Calculated properties

With SevenNet-l3i5 (machine-learned potential), we obtain for Ba2TiNbO6 [#123] a single-crystal elastic constant C44 of 82.52 GPa, a Poisson's ratio (Hill) of 0.274, a longitudinal sound velocity v_l (polycrystalline) of 6.574 km/s, a shear sound speed (polycrystalline) of 3.670 km/s and a Debye temperature (elastic) of 507.5 K.
Calculations on MgBeHg4Se6 [#156] with SevenNet-0 (machine-learned potential) yield a single-crystal elastic constant C44 of 10.25 GPa, a Poisson's ratio (Hill) of 0.384, a longitudinal sound velocity v_l (polycrystalline) of 3.069 km/s, a shear sound speed (polycrystalline) of 1.333 km/s and a Debye temperature (elastic) of 148.1 K.